Crystal	Case	Method	Remark	E_vac − E_F [eV]
ZrSeTe	2D sheet, with the lattice vectors of MoSeTe	GGA-PBE	doubtful	4.41
FeGaO2Cl2	sheet, on the lattice of FeAlO2Cl2	GGA-PBEsol	doubtful	6.32
VOCl (vanadium(III) oxychloride)	2D sheet, strained -2.4% along both in-plane axes	GGA-PBEsol	-	5.04
Sn2TeSSe2	2D sheet	PW91	doubtful	5.12
ZrTiS2Se2	2D sheet, uniaxial strain of +1% parallel to the shortest primitive vector	GGA-PBEsol	-	5.45
VSSe	2D sheet	WC	-	5.32
PdTiMoSe6	2D sheet, strained +2.4% along both in-plane axes	r²SCAN	doubtful	5.64
MoReS4	2D sheet, strained +3% along both in-plane axes	r²SCAN	-	4.44
HfSnSe4	2D sheet	PW91	-	5.82
Hf2Zr2Se4Te3S	sheet	GGA-PBEsol	doubtful	5.01
TiGePTe2	2D sheet, strained -2% along both in-plane axes	r²SCAN	doubtful	4.81
CuO (cupric oxide)	2D sheet	RPBE	-	4.84
SnTaVS6	sheet	DFT-LDA	-	5.71
InBiPCl	2D sheet	GGA-PBEsol	doubtful	5.07
NbMoS4	2D sheet, uniaxially strained in-plane by +1.5%, normal to a shortest lattice vector	GGA-PBEsol	-	6.04
MoSeTe	2D sheet, with the lattice vectors of HfSeTe	r²SCAN	doubtful	5.25
LaCBr	2D sheet, with the lattice vectors of YCBr	GGA-PBE	-	4.90
TaMoSe4	2D sheet	r²SCAN	-	5.57
WReS4	2D sheet, uniaxially strained in-plane by -1%, normal to a shortest lattice vector	r²SCAN	-	4.38
MoSSe	sheet	HSE	doubtful	5.12
AuInS2	2D sheet, with the lattice vectors of AuInSe2	GGA-PBE	doubtful	4.78
WNI	2D sheet	GGA-PBEsol	doubtful	5.12
C	sheet	RPBE	-	4.22
GeSb2Se4	2D sheet, strained +1.6% along both in-plane axes	DFT-LDA	doubtful	5.25
WVTe4	2D sheet, with the lattice vectors of WMoTe4	GGA-PBEsol	doubtful	4.85
ZrSnTe4	sheet	DFT-LDA	-	5.40
In2Sb2SeS2Te3	2D sheet, with the lattice vectors of Bi2Sb2SeS2Te3	GGA-PBEsol	-	5.27
VSnSe4	2D sheet, uniaxially strained in-plane by -1%, normal to a shortest lattice vector	GGA-PBE	-	5.34
ZrSnSe4	sheet	GGA-PBEsol	-	5.84
ZrSnS2Se2	2D sheet	GGA-PBE	doubtful	5.95
VTe2 (vanadium ditelluride)	2D sheet, ε_yy = +2.25%, other strain components zero, y in-plane and ⊥ shortest lattice vector	GGA-PBE	-	4.63
Cr3Se4	2D sheet, uniaxial strain of +2% parallel to the shortest primitive vector	HSE	doubtful: this k-mesh is coarse for a metal	5.08